DFT results

[HSE06 ΔSCF on r2SCAN+rVV10 geometries] fluorinated monoclinic HfO2(001), with 7.6 bridging F per nm², C atom (bonded to 2 O) of intact adsorbed CO2, coverage 0.95 per nm² (remark: its lab check passed, but had no case like this; one of several forms of this termination; the surface is metastable, as it has a lower form; less sure, as electrons probably drifted into a level that the hole pulls down): EB(C 1s) (adsorbate-free surface E_vac = 0, calibrated to one experimental line) = 297.62 eV